1. Si3N4 [P63/m], β-Si3N4-type structure, in shear on (11-20) along [0001], other stresses relaxed: r2SCAN meta-GGA volume change (at 21% shear strain) -1.5 %, volume change (at 24.5% shear strain) -2.1 %, volume change (at 26.2% shear strain) -2.4 %, volume change (at 28% shear strain) -2.8 %
2. free-standing Hf0.5Zr0.5O2 slab (parent phase: polar orthorhombic Pca21, orientation: (110), cation layers: 8), polar axis c, Hf and Zr in alternate planes, bare: one-shot HSE06 on r²SCAN+rVV10 orbitals and geometries (remark: not checked against measurements; the k-mesh can miss a band edge) electron affinity (from the bulk band edge, mean of both faces) 1.08 eV
3. gas-phase reaction TeFCl → TeCl + F: CCSD(T)//PBE0-D3(BJ) (remark: spin-orbit coupling is treated only roughly) bond dissociation enthalpy at 298 K 336.4 kJ/mol
4. gaseous IrCp(SMe2), name: (cyclopentadienyl)(dimethyl sulfide)iridium: ωB97M-V//ωB97X-D3(BJ) (remark: not checked against measurements; a ground state's spin is unsure) vertical ionization energy 6.20 eV, adiabatic ionization energy 5.77 eV, vertical electron affinity -0.01 eV, adiabatic electron affinity 0.63 eV